Calculated properties

[DFT-r2SCAN] alpha-quartz SiO2 (P3221), fluorine–phosphorus defect pair (FO–PSi), q = 0: Bader charge of O (one atom 1.5 Å from the defect's centre) = -1.57 e, Bader charge of O (mean over 2 atoms 1.7 Å from the defect's centre) = -1.56 e, Bader charge of Si (one atom 2.9 Å from the defect's centre) = 3.24 e, Bader charge of Si (one atom 3.1 Å from the defect's centre) = 3.23 e, Bader charge of Si (one atom 3.2 Å from the defect's centre) = 3.23 e, Bader charge of O (one atom 3.3 Å from the defect's centre) = -1.61 e
[DFT-r2SCAN] monoclinic HfO2 (P21/c), zirconium–oxygen defect pair (Zr_{Hf}–O_{i}), q = +2: Bader charge of O (one atom 1.3 Å from the defect's centre) = -0.68 e, Bader charge of O (one atom 1.5 Å from the defect's centre) = -0.15 e, Bader charge of O (one atom 1.6 Å from the defect's centre) = -1.26 e, Bader charge of O (one atom 2.1 Å from the defect's centre) = -1.35 e, Bader charge of O (one atom 2.4 Å from the defect's centre) = -1.30 e, Bader charge of Hf (one atom 2.6 Å from the defect's centre) = 2.62 e
[r²SCAN on r²SCAN+rVV10 geometries] amorphous Al2O3 with 7.2 OH per nm², surface O atom (bonded to H and 2 Al; donating an H bond to Cl; 2.4 Å below the adsorbate-free surface's top heavy atom) beside reacted SiMe3Cl (split into C3H9Si (on O) and Cl (with no bond to the surface)), coverage 0.90 per nm² (remark: one small patch, and a learned potential made the glass; the surface is metastable, as it has a lower form; other products may be lower): Bader charge of O (ground state) = -1.53 e, Bader charge of O (with the core hole, counting its charge) = -0.92 e